Computed values

| crystal | system | theory | remark | ⁶⁷Zn quadrupolar coupling constant C_Q [MHz] | quadrupolar asymmetry |
|---|---|---|---|---|---|
| reduced-density amorphous InGaZnO₄ (ρ = 5.53 g cm⁻³) | Zn atom (bonded to 5 O at 1.90 to 2.18 Å), defect-free, quenched sample 6 | r2SCAN | such values missed their lab check; a learned potential made the glass | -10.5 | 0.58 |